DFT results

Task: estimate the DFT (r2SCAN) result for YSc3Ni4 (R-3m).
Answer: net magnetic moment 0.00 μB/atom

Task: estimate the DFT (r2SCAN) result for TcCo2Ga8 (No. 65) (remark: the magnetic order is undecided).
Answer: net magnetic moment 0.05 μB/atom

Task: estimate the r2SCAN+rVV10 result for ScAu2 (No. 139).
Answer: net magnetic moment 0.00 μB/atom

Q: What does hybrid DFT (HSE06) give for La3BiO6 (No. 15)?
A: The net magnetic moment is 0.00 μB/atom.